Computed values

Task: estimate the DFT-r2SCAN result for N segregated to the Ir(111)/Ru(0001) coherent interface (solute coverage 1 atom per 0.77 nm², 1:1 coincidence cell, 0° rotation, Ru strained 0.5% and 0.5%) (remark: not checked against measurements; an idealized interface, with no sites tried inside the Ru; the conductor would break within itself first).
Answer: free-surface segregation energy from an interstitial site in bulk Ir (negative if bound) (solute on the Ru fracture surface) -4.10 eV

Task: estimate the DFT-r2SCAN result for B segregated at the Σ5 (210)[001] symmetric tilt grain boundary in fcc Ir (1 solute atom per 0.83 nm²) (remark: not checked against measurements; the fracture surfaces are metastable).
Answer: free-surface segregation energy from an interstitial site in bulk Ir (negative if bound) (solute at its most stable site on either fracture surface) -2.08 eV

Q: What does DFT-r2SCAN give for C at the coincidence interface of Ir(111) with TiN(001) (one solute atom per 1.02 nm², matched at 16:11 surface cells, rotated by 4.3°, TiN strained by 3.6% and 0.3%) (remark: not checked against measurements; an idealized interface, with no sites tried inside the TiN)?
A: The free-surface segregation energy from an interstitial site in bulk Ir (negative if bound) (solute on the Ir fracture surface) is -2.42 eV.